{"compound": "tetragonal Ba1 Ga1 La1", "space_group": "P4/nmm", "method": "r2SCAN", "resistivity–mean free path product along the worst axis [×10⁻¹⁶ Ω m²]": 190}
{"compound": "tetragonal Bi1 In1 Mg4", "space_group": "P4/mmm", "method": "r2SCAN", "remark": "metallic, and in good metals electrons carry most of the heat", "K/μ": 1.43, "longitudinal sound velocity [km/s]": 4.23, "transverse speed of sound [km/s]": 2.54, "Debye-averaged speed of sound [km/s]": 2.81, "Debye temperature [K]": 280, "minimum lattice thermal conductivity [W/(m·K)]": 0.58}
{"compound": "tetragonal Pt2 Sr1 Zn2", "space_group": "P4/nmm", "method": "r2SCAN", "reflectivity (450 nm) [%]": 53, "reflectivity (550 nm) [%]": 61, "reflectivity (633 nm) [%]": 63, "reflectivity (650 nm) [%]": 62}
{"compound": "orthorhombic ordered Ba0.5Ca0.5Sn", "space_group": "Cmcm", "method": "r2SCAN", "calculated band gap [eV]": 0.00}
{"compound": "triclinic Bi6 F8 O5", "space_group": "P1", "method": "HSE06", "calculated minimum direct band gap [eV]": 4.24, "calculated band gap in the presence of spin-orbit coupling [eV]": 3.61, "calculated direct gap Eg,dir with spin-orbit coupling included [eV]": 3.69}
{"compound": "tetragonal Ba1 Ca4 Sr8", "space_group": "I4/m", "method": "r2SCAN", "remark": "metallic, and in good metals electrons carry most of the heat", "K/μ": 1.98, "longitudinal sound velocity [km/s]": 3.05, "transverse speed of sound [km/s]": 1.67, "Debye-averaged speed of sound [km/s]": 1.87, "Debye temperature [K]": 148, "minimum lattice thermal conductivity [W/(m·K)]": 0.25}
{"compound": "tetragonal As1 Mn2 Pd9", "space_group": "P4/mmm", "method": "r2SCAN", "Mn 3d partial density of states at the Fermi level per eV per Mn atom": 0.18, "Pd 4d partial density of states at the Fermi level per eV per Pd atom": 0.69, "As 4s partial density of states at the Fermi level per eV per As atom": 0.035, "As 4p partial density of states at the Fermi level per eV per As atom": 0.37}
{"compound": "SrPdWO6", "space_group": "P312", "method": "r2SCAN", "me* [mₑ]": 3.20}
{"compound": "monoclinic Ce1 Cl8 Na2 Sr1", "space_group": "P2/m", "method": "r²SCAN + SOC", "energy separation of the spin-split valence bands [meV]": 0.00, "spin-splitting parameter α of the valence band [eV Å]": 0.00, "spin splitting of the conduction band [meV]": 0.00, "spin-splitting strength α in the conduction band [eV Å]": 0.00}
{"compound": "hexagonal Al3 Sb3 Y10", "space_group": "P-62m", "method": "r2SCAN", "minimum Y–Al interatomic distance [Å]": 3.05, "minimum Y–Sb interatomic distance [Å]": 3.06}
{"compound": "orthorhombic Ag1 La1 Pt1", "space_group": "Pmma", "method": "r2SCAN", "imaginary dielectric function ε2 (interband only) at 3 eV": 11, "imaginary dielectric function ε2 (interband only) at 5 eV": 6.9}
{"compound": "Ba2Mg3In2", "space_group": "C2/m", "method": "r2SCAN", "N(EF) [per eV per atom]": 0.49}
{"compound": "orthorhombic Mn1 Rh6 Zn5", "space_group": "Cmmm", "method": "r2SCAN", "C44 [GPa]": 117, "C55 [GPa]": 116, "C66 [GPa]": 52.0}
{"compound": "monoclinic Au1 Cu1 O2", "space_group": "C2/m", "method": "r2SCAN", "average Cu Bader charge [e]": 1.30, "average Au Bader charge [e]": 0.58, "average O Bader charge [e]": -0.94}
{"compound": "monoclinic antimony(V) fluoride", "space_group": "C2/c", "method": "r²SCAN+rVV10", "C46 [GPa]": -0.6}
{"compound": "orthorhombic Cu2 In1 Sr6", "space_group": "Immm", "method": "r2SCAN", "net magnetic moment μ [μB per atom]": 0.05}
{"compound": "monoclinic Cd2 K3 O6 Pu1", "space_group": "C2/m", "method": "r²SCAN shifted to the HSE06 gap", "direct-transition absorption onset at α = 1 × 10⁴ cm⁻¹ [eV]": 3.74, "calculated absorption onset relative to the band gap [eV]": 0.82, "direct-transition absorption onset at α = 10 × 10⁴ cm⁻¹ [eV]": 5.59, "absorption coefficient at 589 nm from direct transitions [per μm]": 0.00, "ideal solar cell efficiency for a 0.5 μm thick absorber with direct absorption only [%]": 1.1}
{"compound": "monoclinic C16H16Au2Cl4CuN10", "space_group": "C2/m", "method": "r²SCAN+rVV10", "calculated minimum direct band gap [eV]": 1.92, "calculated band gap in the presence of spin-orbit coupling [eV]": 1.91}
{"compound": "orthorhombic Co1 Cr1 Se3", "space_group": "Cmc2_1", "method": "r2SCAN", "saturation magnetization [T]": 0.53, "spin polarization P at the Fermi energy [%]": 29}
{"compound": "tetragonal Co1 Sc4 Zr1", "space_group": "P4/mmm", "method": "r²SCAN + SOC", "spin contribution to the magnetization [T]": 0.09}
{"compound": "triclinic Ba1 Cl8 Cr1 Sn2", "space_group": "P-1", "method": "HSE06", "calculated minimum direct band gap [eV]": 3.19, "calculated band gap in the presence of spin-orbit coupling [eV]": 3.16}
{"compound": "AgGa", "space_group": "Pnma", "method": "r2SCAN", "intraband plasma frequency [eV]": 5.88, "root-mean-square Fermi velocity [×10⁵ m/s]": 10.2, "ρ·λ [×10⁻¹⁶ Ω m²]": 15.3, "ħω_p,min [eV]": 4.53, "largest principal plasma frequency [eV]": 7.27, "product of resistivity and electron mean free path along the most favourable axis [×10⁻¹⁶ Ω m²]": 10.5}
{"compound": "trigonal Br1 Re1 Th1", "space_group": "P-3m1", "method": "r²SCAN+rVV10", "average Bader volume of Th [Å³]": 23.2, "average Bader volume of Re [Å³]": 23.6, "average Bader volume of Br [Å³]": 37.7}
{"compound": "orthorhombic Au1 Ge4 Na3", "space_group": "Pmmn", "method": "r2SCAN", "imaginary dielectric function ε2 (interband only) at 0.5 eV": 20, "imaginary dielectric function ε2 (interband only) at 0.75 eV": 19, "imaginary dielectric function ε2 (interband only) at 1 eV": 20, "imaginary dielectric function ε2 (interband only) at 1.25 eV": 15, "imaginary dielectric function ε2 (interband only) at 1.5 eV": 15, "imaginary dielectric function ε2 (interband only) at 2 eV": 11}